Calculations on W5Si3 in I4/mcm with r2SCAN meta-GGA yield a crystallographic density D_x of 14.58 g/cm3, an E_hull (compound itself excluded from the hull) of 20 meV/atom, a cohesion energy of 6.89 eV atom⁻¹ and a density of states at the Fermi level of 0.46 per eV per atom. As measured, it has a density of 14.56 g/cm³ (W5Si3-type, D8m, X-ray).
With r2SCAN meta-GGA, we obtain for Ra3Au in P6_322 a crystallographic density D_x of 6.19 g/cm3 and a cohesion energy of 2.35 eV atom⁻¹.
With r2SCAN meta-GGA, we obtain for TaMoSb in P4/nmm a crystallographic density D_x of 10.91 g/cm3, an E_hull (compound itself excluded from the hull) of 259 meV/atom, a cohesion energy of 5.30 eV atom⁻¹ and a density of states at the Fermi level of 0.58 per eV per atom.
Calculations on YPt3H4 in P6_3/mmc with r2SCAN meta-GGA yield a crystallographic density D_x of 13.33 g/cm3, an E_hull (compound itself excluded from the hull) of 100 meV/atom, a cohesion energy of 4.25 eV atom⁻¹ and a density of states at the Fermi level of 0.239 per eV per atom.
With r2SCAN+rVV10, we obtain for AgGaTeSe in I2_12_12_1 a crystallographic density D_x of 5.86 g/cm3, an E_hull (compound itself excluded from the hull) of 15 meV/atom and a cohesion energy of 3.25 eV atom⁻¹.
Calculations on LiCl in P63/mmc with r2SCAN meta-GGA yield a crystallographic density D_x of 2.11 g/cm3, an E_hull (compound itself excluded from the hull) of 9 meV/atom and a cohesion energy of 3.50 eV atom⁻¹. Measurements on LiCl (Fm-3m) find a density of 2.068 g/cm³ (single crystal, 295 K). Measurements on LiCl (NaCl type, Fm-3m) find a cohesive energy of 3.58 eV per atom.
With DFT (PBE), we obtain for ScZr2Ru2Cu in P-3m1 a crystallographic density D_x of 7.90 g/cm3, an E_hull (compound itself excluded from the hull) of 24 meV/atom, a cohesion energy of 6.10 eV atom⁻¹ and a density of states at the Fermi level of 0.52 per eV per atom.
With DFT (PBEsol), we obtain for Rb2NbVO6 in P21/m a crystallographic density D_x of 4.04 g/cm3.
With r2SCAN+rVV10, we obtain for RbI2F in P4/mmm a crystallographic density D_x of 4.35 g/cm3, an E_hull (compound itself excluded from the hull) of 55 meV/atom and a cohesion energy of 2.58 eV atom⁻¹.
With r2SCAN meta-GGA, we obtain for Cu3Ge in Pnma (spin-paired calculation) a crystallographic density D_x of 8.72 g/cm3, a cohesion energy of 3.82 eV atom⁻¹ and a density of states at the Fermi level of 0.252 per eV per atom.
Calculations on B-V2O5 in C2/c with r2SCAN meta-GGA yield a crystallographic density D_x of 4.23 g/cm3, an E_hull (compound itself excluded from the hull) of 47 meV/atom and a cohesion energy of 5.79 eV atom⁻¹. Experiment gives V2O5 (Pmmn) a cohesive energy of 5.6292 eV per atom (0 K). Experiment gives V2O5 (rhombic, Pmmn) a density of 3.357 g/cm³ (291 K).
Calculations on SrMg2As2 in P-3m1 with r2SCAN+rVV10 yield a crystallographic density D_x of 3.83 g/cm3, an E_hull (compound itself excluded from the hull) of -130 meV/atom and a cohesion energy of 3.50 eV atom⁻¹.
With r2SCAN meta-GGA, we obtain for NiAs-type PtSn a crystallographic density D_x of 12.84 g/cm3, an E_hull (compound itself excluded from the hull) of -84 meV/atom, a cohesion energy of 5.08 eV atom⁻¹ and a density of states at the Fermi level of 0.34 per eV per atom. Experiment gives it a density of 13.18 g/cm³ (niggliite, nickeline group).
With r2SCAN meta-GGA, we obtain for Yb2Tl in P6_3/mmc a crystallographic density D_x of 10.62 g/cm3, a cohesion energy of 2.46 eV atom⁻¹ and a density of states at the Fermi level of 1.982 per eV per atom.
Calculations on OsAsTe in P21/c with r2SCAN meta-GGA yield a crystallographic density D_x of 10.82 g/cm3, an E_hull (compound itself excluded from the hull) of -60 meV/atom and a cohesion energy of 4.69 eV atom⁻¹. Experimentally, it has a density of 10.99 g/cm³ (arsenopyrite type, 298 K, X-ray density).
With r2SCAN meta-GGA, we obtain for Ba3Ta6Si4O26 in P-62m a crystallographic density D_x of 6.15 g/cm3 and a cohesion energy of 6.98 eV atom⁻¹.